DFT results

PET-OMAD-S (machine-learned potential) gives LiNO3 (R-3c) a volume per atom of 9.5 Å³ per atom.
MS2 gives cubic gallium(III) antimonide (at 3 GPa) a volume per atom of 27.1 Å³ per atom.